Computed values

According to r²SCAN molecular dynamics, the recoil ejection of MoBr2 from the surface of molybdenum (110) (clean starting surface, added bromine coverage 7.2 nm⁻²) (collective kick of the MoBr2 unit (shared ligands in) along the surface normal, outward, 10 Mo–Mo and 4 Br–Mo bonds to the surface, Mo at −2.08 Å relative to the highest atom, 0.84 nm² cell, 0 K, one 9.642 eV trajectory) has a spin magnetic moment within the atom-centered spheres of the MoBr2 at 21.74 fs into the trajectory of 0.00 μ_B, a spin magnetic moment within the atom-centered spheres of the MoBr2 at 43.38 fs into the trajectory of 0.00 μ_B, a spin magnetic moment within the atom-centered spheres of the MoBr2 at 67.98 fs into the trajectory of 2.44 μ_B, a spin magnetic moment within the atom-centered spheres of the MoBr2 at 95.99 fs into the trajectory of 2.90 μ_B, a spin magnetic moment within the atom-centered spheres of the MoBr2 at 130.53 fs into the trajectory of 3.13 μ_B and a spin magnetic moment within the atom-centered spheres of the MoBr2 at 178.53 fs into the trajectory of 3.32 μ_B.